α-cristobalite SiO2(101) with 4.9 single silanols per nm², reaction O-H* + AlH3(NMe3) → O-AlH2(NMe3)* + H2 (first ligand exchange), 1.63 nm² cell
functional: r2SCAN+rVV10
highest occupied level of the slab relative to the vacuum level before the reaction: -8.31 eV
lowest unoccupied eigenvalue of the slab prior to the step (E_vac = 0): -1.59 eV
E_HOMO − E_vac of the slab after the reaction step with any gaseous product removed: -6.97 eV
E_LUMO of the reacted slab vs. vacuum (any gas-phase product removed): -0.97 eV

Ge(111), with one H on each top Ge atom, etch step (*Ge)2Ge(OH)2 + H2O(g) + H2O(g) → (*Ge)Ge(OH)3 + *GeH + H2O(g) (H2O breaking the Ge-Ge back bond, with a second H2O as the proton's relay; once the site has reacted with 1 H2O), 1.25 nm² cell
functional: r2SCAN+rVV10
remark: its k-points omit Γ, so the gap may be too wide
highest occupied level of the slab relative to the vacuum level before reaction: -4.83 eV
vacuum-referenced lowest unoccupied eigenvalue of the slab prior to the step: -3.28 eV
E_HOMO − E_vac of the slab (after the step, any gaseous product desorbed): -4.80 eV

(0001) surface of α-Al2O3, hydroxylated with 15.3 bridging OH per nm², reaction O-ZnEt* + H2O → O-Zn(OH)* + C2H6 (co-reactant's ligand exchange; following O-H* + ZnEt2 → O-ZnEt* + C2H6; the grafted Zn is bonded to one O and two OH of the surface), A_cell = 1.37 nm²
functional: r2SCAN+rVV10
remark: the reference surface relaxed to a lower form
highest occupied level of the slab relative to the vacuum level before the reaction: -5.74 eV
lowest unoccupied eigenvalue of the slab prior to the step (E_vac = 0): -0.91 eV
outward dipole change Δμ per cell (TS − initial surface): -0.02 e Å

(110) face of GaP with no preadsorbed species, etch step *PH2 + *PH → *P + PH3(g) (PH3 forming from PH2 and a neighbouring PH; once the site has reacted with 3 HBr), A_cell = 1.25 nm²
functional: r2SCAN+rVV10
remark: its k-points omit Γ, so the gap may be too wide; the product's form varies between like surfaces
E_HOMO − E_vac of the slab (after the step, any gaseous product desorbed): -6.44 eV
E_LUMO − E_vac of the slab (after the step, any gaseous product desorbed): -4.86 eV